Simulation summary

Task: estimate the r²SCAN+rVV10 result for hexagonal Na$_{2}$Th$_{3}$Ge$_{3}$ (#193).
Answer: bulk modulus 65 GPa

Task: estimate the DFT-r2SCAN result for monoclinic B$_{37}$N$_{35}$ (#8).
Answer: enthalpy of formation -1.28 eV per atom

Q: What does DFT-r2SCAN give for a (001) slab of tetragonal Cu$_{2}$SeS (#122)?
A: The work function Φ is 5.79 eV.

Task: estimate the DFT-r2SCAN result for orthorhombic CaAgTlIn (#62).
Answer: D$_{calc}$ 7.81 g/cc, formation energy ΔE$_{cp}$ relative to the most competing phases 12 meV per atom, cohesive energy (E$_{coh}$) 2.71 eV per atom and total DOS at the Fermi energy 0.32 per eV per atom

Task: estimate the r²SCAN+U result for cubic Rb$_{2}$Ni$_{2}$(SO$_{4}$)$_{3}$ (#198).
Answer: bulk modulus 69 GPa

Task: estimate the DFT-r2SCAN result for monoclinic Ni$_{3}$Sn$_{2}$Si$_{2}$ (#11).
Answer: D$_{calc}$ 7.14 g/cc, formation energy ΔE$_{cp}$ relative to the most competing phases 113 meV per atom, cohesive energy (E$_{coh}$) 4.51 eV per atom and total DOS at the Fermi energy 0.27 per eV per atom

Task: estimate the DFT-r2SCAN result for a (100) slab of triclinic Na$_{8}$SrZnW$_{2}$N$_{8}$ (#1) (remark: may be polar).
Answer: E$_{surf}$ 0.34 J/m2

Task: estimate the DFT-r2SCAN result for a (100) slab of monoclinic NbNi$_{4}$IrCuTe$_{2}$ (#12) (spin polarisation off).
Answer: work function Φ 4.14 eV